Experiment gives S (monoclinic, P21/c) a formation enthalpy of 0.3 kJ/mol (298 K, calorimetry). When S in P3221 is calculated with r2SCAN+D4, the E_f is 0.03 eV/atom. We ran r2SCAN on SrY3HfN5 in C2/c and found that its E_f is -1.81 eV/atom. When Na2Hg2Te3 in R-3m is calculated with optB86b-vdW, the E_f is -0.41 eV/atom. We ran r2SCAN on Fe2AsSe3 in Pm and found that its E_f is -0.26 eV/atom. When MnNbPO2(PO4) in P21/c is calculated with r2SCAN+U+rVV10, the E_f is -2.33 eV/atom. When LuCo(BO3)2 in R-3 is calculated with r2SCAN+U, the E_f is -2.64 eV/atom. When SrHfAs2 in R-3m is calculated with r2SCAN, the E_f is -1.33 eV/atom. We ran r2SCAN+rVV10 on NaLiMgS2 in P3m1 and found that its E_f is -1.53 eV/atom. When Mg3FeInN4 in Pc is calculated with r2SCAN, the E_f is -0.56 eV/atom. When La2MnGa10 in I4/mmm is calculated with r2SCAN, the E_f is -0.46 eV/atom. We ran r2SCAN on CaFeIn in I4/mmm and found that its E_f is -0.34 eV/atom. When Ir2MnSn in I4/mmm is calculated with r2SCAN, the E_f is -0.33 eV/atom.